DFT results

compound  space group  system  method  remark  result
CaO2 (calcium peroxide)  Pna2_1, No. 33  (100) slab, O termination above Ca  DFT-r2SCAN  -  outer atoms move out from slab middle (O) -0.96 Å
Ba2NdSbO6  R-3, No. 148  Mg replacing Nd (MgNd), defect formation energy minimized over growth conditions  r2SCAN with HSE06 band edges  -  formation energy with Fermi level in mid gap -0.56 eV
3R-molybdenum ditelluride  -  Te on the Mo site (TeMo), defect formation energy minimized over growth conditions  r2SCAN+rVV10 with HSE06 band edges  further charges may be stable  formation energy with Fermi level in mid gap 2.83 eV
Ba3Y2Cu2PtO10  C2/m, No. 12  (100) slab, YO2 termination above O, from the bulk band edges  DFT-HSE06  -  ionization energy 4.5 eV
TaVO4  C2/m, No. 12  (001) slab, 2 O termination above VO  r2SCAN+U  -  moment within spheres of topmost atoms (V) 1.48 μB
HgP2  R3m, No. 160  (0001) slab, Hg termination above P, from the bulk band edges  r2SCAN+rVV10  -  electron affinity 4.6 eV
LaF3 (lanthanum fluoride)  P-3c1, No. 165  (10-11) slab, F termination above half a layer of F, half a layer of F and La, from the bulk band edges  DFT-HSE06  -  electron affinity 0.1 eV
beta-Li3PO4  Pmn21  Cu on Li's site, site 2a at 0 0.16 0  r2SCAN with HSE06 band edges  further charges may be stable  emission width at 300 K (electron capture at charge +1) 0.74 eV
MgTa2O6  P42/mnm  (100) surface, ending in 3 O over MgTa2, from the bulk band edges  DFT-HSE06  -  ionization energy 9.1 eV
YSi3N5  P2_12_12_1, No. 19  interstitial N (N_i), defect formation energy minimized over growth conditions  r2SCAN with HSE06 band edges  -  formation energy with Fermi level in mid gap 4.40 eV
hexagonal lanthana  -  complex of a La-site vacancy and the H interstitial (V_La–H_i)  DFT-r2SCAN  the host may rearrange around v_La–H_i(0)  metastable transition level above valence band (0/-1) 1.02 eV
columbite-type magnesium metavanadate  Pbcn, No. 60  interstitial Mg (Mg_i)  r2SCAN with HSE06 band edges  further charges may be stable  emission width at 300 K (hole capture at charge +1) 0.45 eV
elpasolite Cs2KFeF6  -  (110) slab, 2 F termination above Cs2KFeF2  r2SCAN+U  -  filled surface states above valence top 0.61 eV; tensile surface stress averaged over directions 0.1 N/m
LaAlO3 (LAO)  R-3c, No. 167  Sb_i diffusion, rhombohedral, q=+3  DFT-r2SCAN  -  migration barrier (in all three dimensions) 1.70 eV
RbZnBe3F9  P-6c2, No. 188  O replacing F (OF), Wyckoff position 6k (0.42, 0.28, 0.25)  r2SCAN with HSE06 band edges  -  emission width at 300 K (electron capture at charge 0) 0.98 eV
BaAu2SnS4  C222_1, No. 20  H interstitial (H_i)  r2SCAN+rVV10 with HSE06 band edges  -  transition level above valence band (+1/0) 0.80 eV; transition level below conduction band (+1/0) 0.68 eV; transition level above valence band (0/-1) 1.05 eV; transition level below conduction band (0/-1) 0.43 eV
TlCuThSe3  Cmcm, No. 63  Se-site vacancy (VSe), Wyckoff site 8f, x = 0, y = 0.37, z = 0.57, optimal growth conditions for forming this defect  r2SCAN+rVV10 with HSE06 band edges  further charges may be stable  formation energy with Fermi level at valence band top (charge -4) 12.28 eV
BeSnAsP  I2_12_12_1, No. 24  Li replacing Be (LiBe), defect formation energy minimized over growth conditions  r2SCAN with HSE06 band edges  -  formation energy with Fermi level in mid gap 0.73 eV
Ag2CdSiTe2Se2  C2, No. 5  (110) slab, half a layer of Cd termination above Se, from the bulk band edges  r2SCAN+rVV10  -  ionization energy 5.5 eV
Mg5ZnO6  C2/m, No. 12  interstitial Zn (Zn_i), defect formation energy minimized over growth conditions  r2SCAN with HSE06 band edges  further charges may be stable  formation energy with Fermi level at valence band top (charge +2) 0.22 eV; formation energy with Fermi level at valence band top (charge +1) 4.11 eV; formation energy with Fermi level at valence band top (charge 0) 8.66 eV
ZnS  -  H migration by the interstitial mechanism, zinc-blende, charge -1  RPA+ on r2SCAN's orbitals  this method missed its lab check  migration barrier (in all three dimensions) 1.05 eV
rock-salt titanium nitride  -  (111) slab, half a layer of Ti termination above N  DFT-r2SCAN  -  outer atoms move out from slab middle (Ti) -0.28 Å
Ac3Si2S8I  C2/c, No. 15  N replacing S (NS), 8f (0.15, 0.1, 0.85)  r2SCAN+rVV10 with HSE06 band edges  further charges may be stable  transition level above valence band (0/-1) 0.81 eV; transition level below conduction band (0/-1) 3.19 eV
MnRh  Pm-3m  (110) surface, ending in MnRh over MnRh  DFT-r2SCAN  -  surface energy 1.9 J/m2